Calculated properties

one additional Cl atom incorporated in an amorphous TiSi matrix, mean across supercells | r2SCAN on a learned potential's geometries (remark: one hop may have a higher saddle; an unconverged hop may be higher; a learned potential made the glass) | ⟨a⟩ along the easiest percolating path: 1.1 Å
an extra Ar atom in amorphous TiSi, mean over cells | r2SCAN on a learned potential's geometries (remark: the chain of hops may not join up in DFT; a learned potential made the glass) | ⟨a⟩ along the easiest percolating path: 1.1 Å